amorphous indium gallium oxide with an atomic In:Ga ratio of 1:1, 16 O atoms (those within 4 Å of the defect) at an O vacancy with one H 2.1 Å away (charge -1; as H on metal; the missing O was bonded to 3 Ga; the metals nearest to the vacant site are Ga at 1.7 Å, In at 1.7 Å, Ga at 2.7 Å, Ga at 3.3 Å and Ga at 3.4 Å) by DFT (r2SCAN) (remark: not checked against measurements; a learned potential made the glass; metals trap two of the electrons, and in HSE06 such forms are almost never as stable as charge +1; includes a lasting rearrangement of the glass; without the cell's charged background, about 0.2 eV higher per unit of positive charge) => site-averaged initial-state O 1s CLBE shift relative to the same sites without the defect -0.07 eV
CoCp2 adsorbed on bare monoclinic HfO2(001), molecular adsorption, coverage 0.95 nm⁻² by r2SCAN+rVV10 (remark: partly dissociated, with a bond stretched by over 18%; the surface is metastable, as it has a lower form; a bond of the surface opens) => shortest adsorbate–surface C–Hf distance 2.51 Å, shortest adsorbate–surface H–Hf distance 2.26 Å, shortest adsorbate–surface Co–O distance 1.90 Å, largest Δd(Co-C) on adsorption 1.439 Å, largest change in C-C bond length on adsorption -0.057 Å, largest Δd(C-H) on adsorption 0.023 Å
bilayer of GaSe-type GaInTe2 (Te-Ga-In-Te from the bottom) on GaSe-type GaInTe2 (Te-In-Ga-Te from the bottom) sliding from AbbA BccB to AbbA CaaC stacking, anion positions in capital letters, lowest atomic plane first by DFT (LDA) (remark: not checked against measurements) => C11 component of the monolayer's 2D stiffness tensor 55.7 N/m, C12 component of the monolayer's 2D stiffness tensor 13.8 N/m
amorphous Ta2O5 surface with OH at an areal density of 4.7 nm⁻², surface O atom (bonded to Ta, and to Ta of the adsorbate; 0.8 Å below the adsorbate-free surface's top heavy atom) beside the adsorbed product of the step O-H* + O-Ta(NtBu)(NEt2)2* → (O)2Ta(NtBu)(NEt2)* + HNEt2 (earlier: Ta(NtBu)(NEt2)3 binds at O-H and loses NEt2 as HNEt2), coverage = 0.79/nm2 by HSE06 ΔSCF on r2SCAN+rVV10 geometries (remark: its lab check passed, but had no case like this; one small patch, and a learned potential made the glass; the surface is metastable, as it has a lower form; the product may have lower forms) => binding energy Eb of the oxygen 1s level with respect to the vacuum level of the surface without adsorbates (calibrated to one measured line) 535.44 eV, O 1s binding energy shift relative to the substrate peak 0.12 eV
amorphous indium zinc oxide with an atomic In:Zn ratio of 2:1, Zn atom (bonded to 4 O; 3.74 Å from the defect) at an O vacancy (charge +2; the missing O was bonded to 4 In; nearest metals In at 2.4 Å, In at 2.4 Å, In at 2.7 Å, In at 2.9 Å and Zn at 3.6 Å) by HSE06 on r2SCAN geometries (remark: such values missed their lab check; a learned potential made the glass) => zinc-67 quadrupolar coupling C_Q 14.7 MHz
Sr-substituted rocksalt CaO (1 Sr_Ca per 16-f.u. cell), stress-free, space group Im-3m, pseudocubic axes a ≤ b ≤ c, single domain at 0 K and fixed strain by DFT (LDA) (remark: the same calculation in r2SCAN+rVV10 missed its lab check) => orientationally averaged static dielectric constant 15.6, static κ along the a axis 15.6, static κ along the b axis 15.6, εc(0) 15.6
interstitial H in amorphous Sn-Zn oxide (Sn:Zn = 1:2), charge +1, as a hydroxyl whose O is bonded to Zn at 2.01 Å, Sn at 2.14 Å, Zn at 2.26 Å, with the next O 2.35 Å from H by DFT (r2SCAN) (remark: a learned potential made the glass; this method's wavenumbers just missed their lab check) => harmonic ν(O-H) 3685 1/cm, d_O-H 0.970 Å, Bader charge of the hydrogen atom 0.58 e
amorphous indium zinc oxide with an atomic In:Zn ratio of 1:3, Zn atom (bonded to 4 O; 2.49 Å from the defect) at two interstitial H from a split H2 (charge 0; as one H on metal and a hydroxyl; the metals nearest to either H are Zn at 1.6 Å, Zn at 1.7 Å, Zn at 2.5 Å, Zn at 2.5 Å and In at 2.7 Å) by HSE06 on r2SCAN geometries (remark: such values missed their lab check; a learned potential made the glass; includes a lasting rearrangement of the glass) => zinc-67 quadrupolar coupling C_Q -15.5 MHz
4H-SiC(000-1) with one H on each top C atom, after adsorbing 12.2 H per nm², periodic surface cell, 0.98 nm² in area by r2SCAN+rVV10 (remark: a rebuilt layer, which a real surface needn't reach; on the hexagonally stacked one of this polytype's two terraces) => mean q_Bader(Si) before modification, lifted surface Si bonded to 3 added H atoms 2.91 e, average Bader charge after modification on lifted surface Si bonded to 3 added H 2.80 e, mean intact Si–C back-bond length prior to modification for a raised surface Si atom that binds 3 added H 1.873 Å, average length of the intact Si–C back bonds after surface modification (lifted surface Si bonded to 3 added H) 1.870 Å
a-SiO2 with 4.1 surface OH sites per nm², band of the N-C stretch of CH3 bonded to N (mixed with the C-C stretch of CH3 bonded to C; the lower in wavenumber of 2 such; one mode per cell) at the reacting site before the step (O)2Hf(NEtMe)2* + H2O → (O)2Hf(NEtMe)(OH)* + HNEtMe (earlier: Hf(NEtMe)4 binds at O-H and loses NEtMe as HNEtMe, then the grafted group loses NEtMe as HNEtMe to another O-H), computational cell 1.5 nm² in area by r2SCAN+rVV10 (remark: one small patch, and a learned potential made the glass) => average interatomic distance in the bonds that stretch 1.456 Å, Cartesian force constant of the bonded pair projected onto the bond axis 19.5 eV/Å², weight of the assigned motion in the band 29 %
an O vacancy in amorphous Ga-Zn oxide (Ga:Zn = 5:1) by DFT (r2SCAN) (remark: a learned potential made the glass; not checked against measurements; the RPA puts such levels lower in energy) => standard deviation over samples of the +2/0 transition level, between each charge's most stable site 0.12 eV
Mg3CdTe4 (space group P-43m), Pt on Mg's site, an ordered alloy by r2SCAN+rVV10 => Bader charge on Pt for defect charge state q = -1 -0.39 e, Bader charge on Pt for defect charge state q = -2 -0.58 e
interstitial O near the interface of SiO2 with Al0.25Ga0.75N of either polarity, 5.7 Å into the amorphous SiO2 from interface 2, the N face, (000-1), of Al0.25Ga0.75N against SiO2, bonded to 1 O + 1 Si at charge +1, bonded to 1 Ga + 1 Si at charge -2 by HISS (remark: one site in one model; includes a wider rearrangement of the stack; the defect moves or rebonds away from this site; not converged with the cell's size; its depth differs with its charge; the same calculation in HSE06 missed its lab check) => defect transition level (0/-2) above EV of Al0.25Ga0.75N 2.81 eV
gas-phase protolysis MoH2(EtCp)2 + HCOOH → MoH(EtCp)2(HCOO) + H2 by r2SCAN-D4//ωB97X-D3(BJ) (remark: the same calculation in ωB97M-V missed its lab check on transition metals' reaction enthalpies) => 298 K reaction enthalpy -35.0 kJ/mol
antipolar orthorhombic (Pbca) Hf0.5Zr0.5O2 with Ga on 12.5% of the cation sites and compensating vacancies on 3.12% of the O sites, clamped to the polar phase's (001) plane at 0% biaxial strain, in its own lowest orientation, one quasi-random Hf14Zr14Ga4O62 cell by DFT (LDA) (remark: not checked against measurements) => shortest cell edge in the pseudocubic setting 4.975 Å, intermediate edge length of the pseudocubic cell 4.978 Å, longest pseudocubic lattice constant 5.192 Å
NiSi2 (space group Fm-3m), C trapped at a vacancy of Si, C next to 4 Si, one Ni atom moved from its own site to a site of Si, including the vacancy's formation, C taken from CH4 with release of H2, removed Si referred to the pure element by DFT (r2SCAN) (remark: not checked against measurements) => dissolution energy neglecting zero-point vibrations 4.37 eV, ZPE-corrected solution energy 3.82 eV
polar orthorhombic (Pca21) HfO2 with K on 6.25% of the cation sites and compensating vacancies on 4.69% of the O sites, stress-free, one quasi-random Hf30K2O61 cell, single domain, axis 1 the long one and 3 along the polarization as counted from fluorite by DFT-PBEsol (remark: not checked against measurements; the polar phase is strongly distorted) => elastic constant C11 310 GPa, elastic constant C22 339 GPa, elastic constant C33 342 GPa, elastic constant C23 116 GPa, elastic constant C13 100 GPa, elastic constant C12 118 GPa
ordered Hf0.5Zr0.5O2 (space group No. 7), W–La defect pair (W_{Hf}–La_{Hf}), polar orthorhombic phase, Hf and Zr in alternate (001) planes, charge -1, spin 1, about C1 symmetry, nucleus: La with 8 O at 2.23 to 2.92 Å, part of the defect, 3.68 Å from the atom with the most spin by DD-PBE0 on HSE06 geometries => Voronoi spin population of the atom 0.004 electrons
O vacancy with 2 N in place of 2 O beside it near the interface of monoclinic HfO2(001) on amorphous SiO2, d = 0.7 Å from interface 1 into m-HfO2 by DFT (r2SCAN) (remark: one site in one model; the same calculation in HSE06 missed its lab check) => CTL (0/-1) relative to the m-HfO2 VBM 3.96 eV
rhombohedral PZT 50/50 (space group No. 160), interstitial Co atom (Co_{i}), Δμi = 0 for all elements, relative to the elemental phases by hybrid DFT (HSE06) (remark: a lower state may be missing; a hybrid suits this metal reservoir poorly; not checked against measurements) => formation energy for EF in the middle of the band gap 0.34 eV, most stable charge state with the Fermi level at midgap 2 e, defect formation energy ΔHD,q (q = +3, EF = EV) -4.89 eV, defect formation energy ΔHD,q (q = +2, EF = EV) -3.58 eV, defect formation energy ΔHD,q (q = +1, EF = EV) -1.12 eV, defect formation energy ΔHD,q (q = 0, EF = EV) 2.15 eV
wurtzite gallium nitride, Zn–Fe defect pair (Zn_{Ga}–Fe_{Ga}), total magnetic moment 4 μB for q = 0 and 5 μB for q = -1, metastable configuration at q = 0 by hybrid DFT (HSE06) (remark: such values missed their lab check) => full width at half maximum of the emission band at 0 K for electron capture at charge 0 0.40 eV
amorphous HfO2/amorphous InGaZn4O7 heterostructure, O atom (bonded to 1 Zn at 1.97 Å and 2 Hf at 2.00 to 2.18 Å; 3.5 Å from the defect's centre; 1.2 Å into the amorphous HfO2 from the interface) at an O vacancy (charge 0; 2.0 Å into the amorphous InGaZn4O7 from the interface) in a stack by PBEsol ΔSCF on HSE06 geometries (remark: atoms' shifts narrowly missed their lab check; one small model of the interface; includes a wider rearrangement of the stack; atoms move off their sites) => O 1s chemical shift from the average binding energy in the bulk-like region of the amorphous HfO2 in the absence of the defect 0.08 eV, O 1s initial-state shift with respect to the average binding energy in the interior of the amorphous HfO2 without the defect 0.22 eV, final-state relaxation component of the oxygen 1s photoemission shift from the average line inside the amorphous HfO2 before the defect is introduced -0.14 eV
H adsorbed as a single atom on Rh(111) carrying 1.9 C5H4CH3 fragments/nm², slab area 1.57 × 10⁻¹⁴ cm² per cell by rev-vdW-DF2 (remark: this method missed its lab check on clean surfaces) => E_f [reference species: H2(g)] -0.49 eV
a-In–Ga–Zn–O with cation ratio In:Ga:Zn = 1:4:1, 13 O atoms (those within 4 Å of the defect) at an O vacancy (charge 0; the missing O was bonded to 1 Ga and 2 Zn; nearest metals Zn at 1.5 Å, Ga at 1.7 Å, Zn at 1.9 Å, Ga at 3.2 Å and In at 3.6 Å) by DFT (r2SCAN) (remark: not checked against measurements; a learned potential made the glass; includes a lasting rearrangement of the glass) => site-averaged initial-state O 1s CLBE shift relative to the same sites without the defect 0.10 eV
a-In–Ga–Zn–O with cation ratio In:Ga:Zn = 2:3:1, O atom (bonded to 1 In and 2 Ga; to 2 In and 2 Ga without the defect; 2.33 Å from the defect) at an O vacancy holding one H (charge -1; as H on metal; the missing O was bonded to 2 In and 2 Ga; nearest metals Ga at 1.8 Å, In at 2.4 Å, Ga at 2.5 Å, In at 3.1 Å and In at 3.3 Å) by HSE06 on r2SCAN geometries (remark: such values missed their lab check; a learned potential made the glass; it may ionize in a larger cell; metals trap two of the electrons, and in HSE06 such forms are almost never as stable as charge +1) => C_Q(¹⁷O) 5.07 MHz
thermal atomic layer deposition of W on W(110) from WF6 and CH3CH(CH3)OH, with WF6 dosed first, doses: 10 Pa for 2 s then 100 Pa for 10 s, with 5 s purges by a mean-field microkinetic model on rev-vdW-DF2 (worse than guessing on published processes) (remark: this model missed its lab check; no growth of W, with solid WC favoured; that may be false, as this functional puts deposition too far uphill) => net growth per cycle (GPC) of W at 200 °C 0.00 atoms/nm², net growth per cycle (GPC) of W at 300 °C 0.00 atoms/nm², net growth per cycle (GPC) of W at 400 °C 0.00 atoms/nm²
O vacancy near the interface of Hf0.5Zr0.5O2/SiO2 on the Si(001) substrate, 4.6 Å into the amorphous Hf0.5Zr0.5O2 from interface 2, the first interface of SiO2 with Hf0.5Zr0.5O2, at a site bonded to 2 Hf + 1 Zr by HISS (remark: one site in one model; shallow levels aren't counted; a lower structure may be missing) => charge state of lowest formation energy over the whole Si band gap 2 e
amorphous HfO2/amorphous InGa3Zn2O8 heterostructure, Hf atom (bonded to 6 O at 2.01 to 2.25 Å and 1 F at 2.20 Å; bonded to the added F; 0.2 Å into the amorphous HfO2 from the interface) at an O vacancy with added 2 F (charge +2; 1.5 Å into the amorphous HfO2 from the interface) in a stack by r2SCAN ΔSCF on HSE06 geometries (remark: atoms' shifts narrowly missed their lab check; one small model of the interface; includes a wider rearrangement of the stack; the frozen core made Hf's shifts 21% too large in test molecules) => Hf 4f BE shift vs. the same atom without the defect 0.41 eV
Al(N(CH3)2)3 adsorbed on Al-terminated RuAl(100) precovered with 5.0 Cl per nm², slab area 1.61 × 10⁻¹⁴ cm² per cell by rev-vdW-DF2 (remark: this method missed its lab check on clean surfaces; it binds differently on the clean surface) => ΔΔE_ads vs. clean surface (positive = weaker binding) -0.46 eV
Ta (space group P42/mnm), H migration by the interstitial mechanism, no tunneling, in the fastest direction, nearly isotropic by RPBE + harmonic transition-state theory on rescaled r2SCAN geometries and vibrations (remark: the same calculation in r2SCAN missed its lab check on activation energies) => log10 of the diffusion coefficient in m²/s at 100 °C -12.2, log10 of the diffusion coefficient in m²/s at 400 °C -9.4, log10 of the diffusion coefficient in m²/s at 800 °C -8.3, effective activation energy of diffusivity, −kB d(ln D)/d(1/T), at 400 °C 0.44 eV, log10 of the diffusion pre-exponential factor D0 (m²/s) at 400 °C -6.2
bare Ge(100), with buckled dimers (p(2×2)), one impact of a neutral 25 eV Ar atom, incident along the normal, on a line that passes 1.00 Å from Ge 1.6 Å below the top and 1.57 Å from Ge 3.0 Å below the top, slab at 0 K by RPBE on r2SCAN geometries (remark: not checked against measurements; not converged with the k-mesh; one trajectory, not a mean) => E(relaxed slab) + E(departed species at rest) − E(initial slab) − E(free projectile) 3.37 eV
gaseous NbPhCl4⁻, doublet, anion of: tetrachloro(phenyl)niobium by ωB97X-D3(BJ) => zero-point vibrational energy (ZPVE) 2.593 eV